DFT results

When Sc2ZrSe4 in C2/m is calculated with r2SCAN, the elastic stiffness constant C$_{46}$ is 4.0 GPa.
We ran r²SCAN with spin–orbit coupling on tetragonal Ti$_3$TaCo$_2$ in P4/mmm and found that its orbital magnetic moment of tantalum with spins along c is -0.002 Bohr magnetons, its orbital magnetic moment of cobalt with spins along c is 0.043 Bohr magnetons, its m$_{orb}$(Ta) for M ∥ [110] is 0.006 Bohr magnetons and its m$_{orb}$(Co) for M ∥ [110] is 0.043 Bohr magnetons.
We ran r2SCAN on orthorhombic Sr$_3$Ag$_4$Sn$_4$ in Immm and found that its EFG V$_{zz}$ (Ag) is -3.19 ×10²¹ V/m² and its EFG asymmetry (Ag) is 0.71.
We ran r2SCAN on orthorhombic KPtO$_2$ in Cmcm and found that its cohesive energy including spin-orbit coupling is 3.99 eV atom⁻¹.